pyrite-type NiS2 (Pa-3) / r2SCAN+rVV10 / net magnetization: 0.0 Bohr magnetons per atom
trigonal VAlLiF6 (P312) / r2SCAN+U / net magnetization: 0.0 Bohr magnetons per atom
monoclinic TiTeCl2 (C2/m) / r2SCAN+U+rVV10 / computed minimum direct energy gap: 0.57 eV
monoclinic Ga3PSe3 (Pc) / r2SCAN / mean atomic volume: 24 Å³ per atom
orthorhombic ReNaH8 (Amm2) / r2SCAN / computed bandgap: 3.1 eV
Cs2LiLuCl6 (Fm-3m) / HSE06 / computed bandgap: 6.7 eV
monoclinic BeLiCl3 (C2/m) / r2SCAN0 / computed bandgap: 8.8 eV
orthorhombic EuTlI3 (Cmcm) / r2SCAN+rVV10 / density ρ: 5.95 g/cm³ / energy relative to competing phases: -1 meV atom⁻¹ / cohesive energy of the solid: 3.23 eV per atom